Calculated properties

When orthorhombic BaZn3Al2 (No. 63) is calculated with r2SCAN, the mean atomic volume is 20 Å³/atom.

When monoclinic Na4CoTeO6 (No. 13) is calculated with r²SCAN+U, the C46 is -13.3 GPa.

When tetragonal BiGaO2S (No. 99) is calculated with r²SCAN + SOC, the valence-band spin splitting is 8 meV, the valence-band linear Rashba/Dresselhaus spin-splitting coefficient is 0.22 eV Å, the SOC-induced conduction-band spin splitting is 4 meV and the spin-splitting parameter α of the conduction band is 0.23 eV Å.

We ran r2SCAN on monoclinic Sr3Ni4Zn2 (No. 12) and found that its ratio of absorption cross-section to particle volume for a small sphere suspended in water at wavelengths of 400 to 700 nm is 22 μm²/μm³ and its ratio of absorption cross-section to particle volume for a small sphere suspended in water at wavelengths of 700 to 1350 nm is 6.4 μm²/μm³.